B20 CrGe, (001) face, t_film = 9.4 Å
functional: DFT (r2SCAN)
remark: doubtful
electronic density of states near the Fermi level (within about 0.2 eV): 0.498 states/eV per atom
spin polarisation near the Fermi level: -18.91 %
highest spin moment of any atom: 2.591 μB

HfTi2SiO8 (space group Imm2)
functional: SevenNet-0 (machine-learned potential)
average volume per atom: 10.5 Å³ per atom